[r²SCAN molecular dynamics] fluorinated α-Al2O3(0001) (terminal F 5.1 nm⁻², bridging F 5.1 nm⁻²), recoil ejection of AlF from the surface, single trajectory, E_recoil = 33.07 eV, AlF with its bridging ligands kicked collectively along the outward normal, 5 Al–O + 2 F–Al bonds to the surface, Al depth 3.24 Å below the top atom, cell area 1.37 nm², 0 K: polar ejection angle θ of AlF2 at the moment of escape = 59 deg, parallel kinetic energy E∥ of AlF2 on clearing the surface = 1.90 eV, internal (rotational + vibrational) kinetic energy of the ejected AlF2 as it comes clear = 1.59 eV, Ek(slab) when the AlF2 gets clear of the surface = 6.51 eV, Δr_max of the slab atoms as the ejected AlF2 comes clear = 4.88 Å